RuBiAs (P21/c) | HSE06 | calculated band gap with SOC: 0.00 eV
CdAl2B28 (P1) | HSE06 | calculated band gap with SOC: 1.32 eV
MgTa3Fe8 (P3m1) | r²SCAN | calculated band gap with SOC: 0.00 eV
Ba3In4Sn4 (Immm) | r²SCAN | calculated band gap with SOC: 0.00 eV
Ni8Pt2Ge (C2/m) | r²SCAN | calculated band gap with SOC: 0.00 eV
Y2NiAuAl6 (P4mm) | r²SCAN | calculated band gap with SOC: 0.00 eV
Ta2WCu (P4/mmm) | r²SCAN | calculated band gap with SOC: 0.00 eV
ScZr3Sn (P-1) | r²SCAN | calculated band gap with SOC: 0.00 eV
Zr3TaN2 (Cmcm) | r²SCAN | calculated band gap with SOC: 0.00 eV
Mg3Rh2Pt (P4/mmm) | r²SCAN | calculated band gap with SOC: 0.00 eV
K3CaPu2O6 (C2/m) | r2SCAN+U | calculated band gap with SOC: 0.00 eV
Sn6As2Te3S (C2/m) | HSE06 | calculated band gap with SOC: 0.00 eV
TlMn3S5 (P-1) | r²SCAN | calculated band gap with SOC: 0.00 eV
Sr2Au4Zn3Sn (P-4m2) | r²SCAN | calculated band gap with SOC: 0.00 eV
BaCaZn2Sn2 (P-3m1) | HSE06 | calculated band gap with SOC: 0.00 eV
Sc3Ru2Pt (P4/mmm) | r²SCAN | calculated band gap with SOC: 0.00 eV
Hf4FeN2 (Cmcm) | r²SCAN | calculated band gap with SOC: 0.00 eV
Ir2In2Ga (Ibam) | r²SCAN | calculated band gap with SOC: 0.00 eV
Cs4Rb3NaBr8 (R-3m) | HSE06 | calculated band gap with SOC: 5.20 eV
Sr2BiSnSe5 (Cmc21) | r2SCAN+rVV10 | calculated band gap with SOC: 0.00 eV
Hf4Cu2Zn5 (P2/m) | r²SCAN | calculated band gap with SOC: 0.00 eV
MnPt9Ge2 (P4/mmm) | r²SCAN | calculated band gap with SOC: 0.00 eV
HfZrPt6 (P63/mmc) | r²SCAN | calculated band gap with SOC: 0.00 eV
Ba2RhPtGa (P4/nmm) | r²SCAN | calculated band gap with SOC: 0.00 eV
Ti4SnSb2 (I-42d) | r²SCAN | calculated band gap with SOC: 0.00 eV
IrZnB (P21/m) | r²SCAN | calculated band gap with SOC: 0.00 eV
NaHfTe2 (P-3m1) | r2SCAN+rVV10 | calculated band gap with SOC: 0.00 eV
HgIn2F2 (I4/mmm) | HSE06 | calculated band gap with SOC: 0.00 eV
NaCl-type neptunium bismuthide | r2SCAN+rVV10 | calculated band gap with SOC: 0.00 eV
Hf2ZrB6 (P6/mmm) | r²SCAN | calculated band gap with SOC: 0.00 eV
Cm(IO3)3 (P21/c) | r²SCAN | calculated band gap with SOC: 2.83 eV
Y3Sb2Te (P-3m1) | r2SCAN+rVV10 | calculated band gap with SOC: 0.00 eV